Simulation summary

At the r2SCAN meta-GGA level, Ho6Co2Ga in No. 71 shows a shear modulus of 31.8 GPa, a Young's modulus of 80.7 GPa, a Poisson ratio of 0.27, a density of 9.18 g/cm³, a hydrostatic bulk modulus of 58.0 GPa and a universal anisotropy index of 0.05.

At the r2SCAN meta-GGA level, Ce3AlC in Pm-3m shows a shear modulus of 45.3 GPa, a Young's modulus of 108 GPa, a Poisson ratio of 0.19, a density of 6.15 g/cm³, a hydrostatic bulk modulus of 59.1 GPa and a universal anisotropy index of 0.16.

According to r2SCAN meta-GGA, La10In3As3 in P-62m has a shear modulus of 25.8 GPa, a Young's modulus of 66.0 GPa, a Poisson ratio of 0.28, a density of 6.38 g/cm³, a hydrostatic bulk modulus of 49.5 GPa and a universal anisotropy index of 0.08.

At the r2SCAN meta-GGA level, Y7Ni2Te2 in Imm2 shows a shear modulus of 30.6 GPa, a Young's modulus of 78.8 GPa, a Poisson ratio of 0.29, a density of 5.63 g/cm³, a hydrostatic bulk modulus of 61.5 GPa and a universal anisotropy index of 0.20.

At the r²SCAN+rVV10 level, C6H22Cl4N2Sn in P-1 shows a shear modulus of 7.0 GPa, a Young's modulus of 18.0 GPa, a Poisson ratio of 0.29, a density of 1.77 g/cm³, a hydrostatic bulk modulus of 14.0 GPa and a universal anisotropy index of 0.74.

At the r2SCAN meta-GGA level, Y2Zr2N3 in No. 12 shows a shear modulus of 106 GPa, a Young's modulus of 260 GPa, a Poisson ratio of 0.23, a density of 6.16 g/cm³, a hydrostatic bulk modulus of 156 GPa and a universal anisotropy index of 0.22.

At the r²SCAN+rVV10 level, LaPdSb in No. 186 shows a shear modulus of 36.6 GPa, a Young's modulus of 96.1 GPa, a Poisson ratio of 0.31, a density of 8.09 g/cm³, a hydrostatic bulk modulus of 80.8 GPa and a universal anisotropy index of 0.32.

At the r2SCAN meta-GGA level, Ni3CoSe4 in No. 215 shows a shear modulus of 23.4 GPa, a Young's modulus of 61.2 GPa, a Poisson ratio of 0.30, a density of 6.14 g/cm³, a hydrostatic bulk modulus of 52.2 GPa and a universal anisotropy index of 0.05.

According to r2SCAN meta-GGA, Hf2PdZn in No. 123 has a shear modulus of 39.4 GPa, a Young's modulus of 108 GPa, a Poisson ratio of 0.37, a density of 12.3 g/cm³, a hydrostatic bulk modulus of 142 GPa and a universal anisotropy index of 0.90.

According to r2SCAN meta-GGA, TaV2B6 in P6/mmm has a shear modulus of 238 GPa, a Young's modulus of 565 GPa, a Poisson ratio of 0.19, a density of 7.75 g/cm³, a hydrostatic bulk modulus of 298 GPa and a universal anisotropy index of 0.13.

According to r2SCAN meta-GGA, Ta2Cr in No. 139 has a shear modulus of 71.7 GPa, a Young's modulus of 193 GPa, a Poisson ratio of 0.35, a density of 14.4 g/cm³, a hydrostatic bulk modulus of 210 GPa and a universal anisotropy index of 0.54.

At the r²SCAN+U+rVV10 level, Fr3Fe2Cl8 in C2/m shows a shear modulus of 6.5 GPa, a Young's modulus of 17.2 GPa, a Poisson ratio of 0.33, a density of 4.09 g/cm³, a hydrostatic bulk modulus of 16.5 GPa and a universal anisotropy index of 0.88.

At the r2SCAN meta-GGA level, La4Ag2S in No. 12 shows a shear modulus of 17.7 GPa, a Young's modulus of 47.5 GPa, a Poisson ratio of 0.34, a density of 6.31 g/cm³, a hydrostatic bulk modulus of 49.3 GPa and a universal anisotropy index of 0.36.

At the r2SCAN meta-GGA level, Zr5Ti5Ge6 in No. 38 shows a shear modulus of 87.1 GPa, a Young's modulus of 215 GPa, a Poisson ratio of 0.23, a density of 6.60 g/cm³, a hydrostatic bulk modulus of 135 GPa and a universal anisotropy index of 0.20.

According to r²SCAN+rVV10, SI2O6 in C2/c has a shear modulus of 18.2 GPa, a Young's modulus of 47.2 GPa, a Poisson ratio of 0.30, a density of 4.44 g/cm³, a hydrostatic bulk modulus of 26.5 GPa and a universal anisotropy index of 4.9.

Measurements on Tl2Ge2S5 (monoclinic) find a density of 4.96 g/cm³ (directly measured density). At the r²SCAN+rVV10 level, Tl2Ge2S5 in No. 15 shows a shear modulus of 9.8 GPa, a Young's modulus of 25.6 GPa, a Poisson ratio of 0.31, a density of 5.06 g/cm³, a hydrostatic bulk modulus of 21.8 GPa and a universal anisotropy index of 0.76.